DFT results

We ran r²SCAN on Fe2Pt2Pd5 (space group C2/m) and found that its net moment is 0.98 μB/atom.
When LaFe (space group R-3m) is calculated with HSE06 (remark: doubtful: the result may owe much to the strain of another method's geometry), the net moment is 1.12 μB/atom.